Simulation summary

formula; space group; system; experimental value; functional; remark; result
Mg2Pb; Fm-3m; -; Debye temperature 274 K; DFT (r2SCAN); -; "phonon band centre 151 cm⁻¹; Debye temperature from the first moment of the phonon density of states 290 K; largest gap in the phonon spectrum 57 cm⁻¹; E_ZPE 28.1 meV atom⁻¹; specific heat capacity at constant volume cV (T = 298 K) 0.278 J g⁻¹ K⁻¹"
Cu2AlSe2S; Cc; -; -; DFT (r2SCAN); -; "mean on-site force constant Φii of Cu 84 N/m; mean on-site force constant Φii of Al 167 N/m; mean on-site force constant Φii of Se 147 N/m; mean on-site force constant Φii of S 154 N/m"
CsCl-type ErCd; -; -; -; DFT (r2SCAN); -; "max. phonon frequency 131 cm⁻¹; phonon band centre 84 cm⁻¹; Debye temperature from the first moment of the phonon density of states 162 K; largest gap in the phonon spectrum 0 cm⁻¹; E_ZPE 15.7 meV atom⁻¹; specific heat capacity at constant volume cV (T = 298 K) 0.176 J g⁻¹ K⁻¹"
Pd2P2O7; C2/c; electrons; -; r²SCAN+SOC; The undoped crystal's own electrons and holes change the coefficient by 10 μV/K or more up to 10¹⁸ per cm³ at 900 K, and the second set's often at heavier doping and lower temperature too. Those values hang on the gap, and on giving electrons and holes the same relaxation time. r2SCAN usually makes a gap too narrow. HSE06 gives these bands a gap of 2.85 eV; "Seebeck coefficient (1e+18 cm⁻³ doping, 300 K) -605 uV/K; Seebeck coefficient (1e+19 cm⁻³ doping, 300 K) -408 uV/K; Seebeck coefficient (1e+20 cm⁻³ doping, 300 K) -222 uV/K; Seebeck coefficient (1e+21 cm⁻³ doping, 300 K) -96 uV/K"
Y3WB7; Cmcm; free carriers (electrons); -; HSE06+SOC; -; "Seebeck coefficient (1e+18 cm⁻³ doping, 900 K) -11 uV/K; Seebeck coefficient (1e+19 cm⁻³ doping, 900 K) -12 uV/K; Seebeck coefficient (1e+20 cm⁻³ doping, 900 K) -17 uV/K; Seebeck coefficient (1e+21 cm⁻³ doping, 900 K) -47 uV/K"
BaNb2O3(PO4)2; R-3m; free carriers (electrons); -; r²SCAN+SOC; -; "Seebeck coefficient (1e+18 cm⁻³ doping, 300 K) -533 uV/K; Seebeck coefficient (1e+19 cm⁻³ doping, 300 K) -336 uV/K; Seebeck coefficient (1e+20 cm⁻³ doping, 300 K) -156 uV/K; Seebeck coefficient (1e+21 cm⁻³ doping, 300 K) -136 uV/K"
Sr5Nb4O15; P-3m1; positive charge carriers (holes); -; r²SCAN+SOC; -; "max. power factor/τ (T = 300 K) 13 ×10¹⁰ W/(m K² s); max. power factor/τ (T = 600 K) 24 ×10¹⁰ W/(m K² s); max. power factor/τ (T = 900 K) 28 ×10¹⁰ W/(m K² s)"
Te2Se; P63mc; -; -; r²SCAN+SOC; The undoped crystal's own electrons and holes change the coefficient by 10 μV/K or more up to 10¹⁹ per cm³ at 600 K and up to 10²⁰ at 900 K, and the second set's often at heavier doping and lower temperature too. Those values, of which some even have their sign reversed, hang on the gap, and on giving electrons and holes the same relaxation time. r2SCAN usually makes a gap too narrow. HSE06 gives these bands a gap of 0.41 eV; "thermopower of the undoped material at room temperature assuming DOS-proportional scattering -503 uV/K; thermopower of the undoped material at 600 K assuming DOS-proportional scattering -247 uV/K; thermopower of the undoped material at 900 K assuming DOS-proportional scattering -161 uV/K"